Calculated properties

Hf$_3$In/amorphous SiO$_2$ interface | r2SCAN with HSE06 band edges (remark: a learned potential made the glass; doubtful) | hole injection barrier 5.14 eV
4H-SiC covered by amorphous Ho$_{0.7}$Si$_{0.3}$O$_{1.65}$ | r2SCAN with hybrid band edges (remark: a learned potential made the glass; 4f levels left out) | valence band lineup (4H-SiC measured from Ho$_{0.7}$Si$_{0.3}$O$_{1.65}$) 2.19 eV